Simulation summary

1. InGaO<sub>3</sub> (#155), -1% biaxial strain in the (0001) plane: DFT-PBEsol elastic strain energy 2.841 meV per atom, mean in-plane stress σ<sub>∥</sub> (positive = tensile) -3.841 GPa
2. Ca3BiPO8 (R3m): SevenNet-0 (machine-learned potential) lowest Γ-point phonon frequency excluding acoustic modes (imaginary reported as negative) -206.5 cm-1
3. Pb<sub>5</sub>STe<sub>4</sub> (#139), +2% biaxial strain in the (001) plane: DFT-HSE06 theoretical direct gap E<sub>g</sub>,dir 0.857 eV
4. NiGaSn (#107): PET-OMat-S (machine-learned potential) E<sub>f</sub> -0.03 eV per atom
5. IrCoAl<sub>2</sub> (#123): WC theoretical bandgap energy 0.00 eV
6. sodium bismuth titanate (NaBiTi<sub>2</sub>O<sub>6</sub>) (#123): MACE-MPA-0 (machine-learned potential) mean atomic volume 11.9 Å3/atom
7. CoAl3 (P42/mnm), on the lattice of CoGa3: DFT-PBE average nearest-neighbor distance 2.391 Å, mean distance between the Al site and its first-shell neighbors 2.667 Å
8. Re<sub>2</sub>MoO<sub>9</sub> (#123), on the lattice of W2MoO9: DFT-PBE average nearest-neighbor distance 1.903 Å, average distance from the Re site to its 6 nearest neighbors 1.909 Å
9. cadmium sulfide (CdS) (#186): DFT-HSE06 theoretical direct gap E<sub>g</sub>,dir 2.241 eV [observed: CdS (cubic, F-43m): band gap 2.41 eV]
10. BaHgO<sub>2</sub> (#166), +0.8% uniaxial strain along [1-100]: DFT-PBE theoretical bandgap energy 2.29 eV
11. 1T-chromium disulfide, +1.2% uniaxial strain along [1-100]: rev-vdW-DF2 average Poisson strain -0.354 %
12. HfTiTaN<sub>3</sub> (#164), +1.5% biaxial strain in the (0001) plane, other dimensions held: DFT (LDA) average nearest-neighbor distance 2.176 Å, minimum first-shell coordination distance d<sub>min</sub> of Ta 2.177 Å, longest Ta–neighbour distance in the first coordination sphere 2.202 Å
13. RuCoNiSi<sub>6</sub> (#107): SevenNet-l3i5 (machine-learned potential) lowest Γ-point phonon frequency excluding acoustic modes (imaginary reported as negative) 118.6 cm-1
14. VSnSe4, sheet, -1% uniaxial strain along a shortest lattice vector: PET-OMat-S (machine-learned potential) elastic strain energy 0.539 meV per atom, in-plane uniaxial stress (+ tensile, − compressive) -0.438 N/m
15. Ag<sub>2</sub>PdAl (#156), at 2.5 GPa: DFT-r2SCAN density of states N(E) averaged over approximately E<sub>F</sub> ± 0.2 eV 0.301 states/eV per atom
16. Ta<sub>2</sub>RuIrO<sub>8</sub> (#65): SevenNet-0 (machine-learned potential) mean atomic volume 11.5 Å3/atom